r2SCAN meta-GGA run on calcium metasilicate (space group #19) finished: net magnetic moment = 0.0 μB per atom